First-principles data

Calculations on the neutral V_Zr defect in N6 Zr5 (space group #63) with r2SCAN meta-GGA yield an E_vac (least electronegative species) of 3.23 eV and a total magnetic moment change ΔM upon vacancy formation of 0.00 μ_B.
Calculations on a neutral Ta vacancy in Ta2N (space group P-3m1) with r2SCAN meta-GGA yield an E_vac (least electronegative species) of 1.95 eV and a total magnetic moment change ΔM upon vacancy formation of 0.00 μ_B.